Calculated properties

With GGA-PBEsol, we obtain for ordered Sr₂Mg₀.₅Zn₀.₅Sb₂ [Cm, monoclinic] a ΔEf of -0.87 eV per atom.
With GGA-PBEsol, we obtain for PdNiHf₁₀ [C2/m, monoclinic] a ΔEf of -0.12 eV per atom.
With DFT-LDA, we obtain for Ag₃Sc₂ [I4/mmm, tetragonal] (remark: doubtful: it includes the strain energy of another functional's geometry) a ΔEf of -0.33 eV per atom.
Calculations on Al₃CuIr₂Ru₂ [R-3m, rhombohedral] with HSE06 hybrid DFT (remark: doubtful: it includes the strain energy of another functional's geometry) yield a ΔEf of -0.68 eV per atom.
With GGA-PBEsol, we obtain for In₂Cu₃Pd₄ [C2/m, monoclinic] a ΔEf of -0.31 eV per atom.
Calculations on NaPdTl2F6 [I4/mmm] with HSE06 hybrid DFT (remark: doubtful: it includes the strain energy of another functional's geometry) yield a ΔEf of -1.82 eV per atom.
Calculations on Fe₃MnGd₄Si₄ [I-42m, tetragonal] with MACE-MPA-0 (machine-learned potential) yield a ΔEf of -0.61 eV per atom.
With HSE06 hybrid DFT, we obtain for PbCdSn2Te4 [C2/m] (remark: doubtful: it includes the strain energy of another functional's geometry) a ΔEf of -0.34 eV per atom.